At the r2SCAN+rVV10 level, the initially bare GaN(101̄0) surface at HF coverage of 2.0 nm⁻² (surface unit cell of 0.99 nm²) shows a vacuum potential energy step change from the unmodified surface, relative to the deep-slab potential of 0.77 eV. At the rev-vdW-DF2//r2SCAN+rVV10 level, initially bare Ge(100), with buckled dimers (p(2×2)), after adsorbing 12.5 O per nm² (1.28 nm² cell) (remark: a rebuilt layer, which a real surface needn't reach; r2SCAN+rVV10 missed its lab check on level shifts) shows a vacuum potential energy step change from the unmodified surface, relative to the deep-slab potential of 0.16 eV. At the rev-vdW-DF2//r2SCAN+rVV10 level, initially clean β-Si₃N₄(101̄0) with 4.5 N/nm² replaced by F (3 F per N) (surface unit cell of 1.32 nm²) (remark: a rebuilt layer, which a real surface needn't reach) shows a vacuum potential energy step change from the unmodified surface, relative to the deep-slab potential of 0.75 eV. According to rev-vdW-DF2//r2SCAN+rVV10, a structurally rearranged, initially clean (001) face of monoclinic HfO₂ that has adsorbed 0.9 HBr molecules per square nanometer (surface unit cell of 1.05 nm²) has a vacuum potential energy step change from the unmodified surface, relative to the deep-slab potential of -0.29 eV. According to RPBE//r2SCAN+rVV10, a rearranged form of amorphous InGaZnO4 with OH, after replacing 5.2 OH per nm² by F (1.16 nm² cell) (remark: one patch of a glass that a learned potential made) has a vacuum potential energy step change from the unmodified surface, relative to the deep-slab potential of 1.36 eV. According to r2SCAN+rVV10, Si₀.₅Ge₀.₅(100) with 1.6 O atoms per nm² adsorbed onto its 2×1 phase of doubly Cl-occupied dimers (one Cl on each atom) (surface unit cell of 1.23 nm²) (remark: a rebuilt layer, which a real surface needn't reach; one random arrangement of the alloy; this method missed its lab check on level shifts) has a vacuum potential energy step change from the unmodified surface, relative to the deep-slab potential of 0.03 eV. According to r2SCAN+rVV10, an otherwise bare anatase TiO₂(101) slab carrying 5.2 adsorbed HBr per nm² (surface unit cell of 1.16 nm²) has a vacuum potential energy step change from the unmodified surface, relative to the deep-slab potential of 0.84 eV. According to RPBE//r2SCAN+rVV10, hydroxylated α-Al₂O₃(0001) with 15.3 bridging OH/nm², after adsorption of 1.5 HCl/nm² (surface unit cell of 1.37 nm²) has a vacuum potential energy step change from the unmodified surface, relative to the deep-slab potential of 1.91 eV.